RbPbBi (P63mc) by HSE06 hybrid DFT → computed minimum direct band gap 0.540 eV, hole conductivity effective mass (directional harmonic mean) 0.241 m_0
double perovskite LiLa2TaO6 by DD-RSH-CAM → computed minimum direct band gap 6.973 eV
In5Ga3Se7S (P3m1), biaxially strained by +2.4% in the (0001) plane by GW (G₀W₀@PBEsol) (remark: doubtful: a single step from semilocal orbitals may not be sound here) → computed minimum direct band gap 0.650 eV
SnGeSTe (Pm), uniaxial strain ∥ [010]: +3%, transverse dimensions constant by TM → computed minimum direct band gap 0.726 eV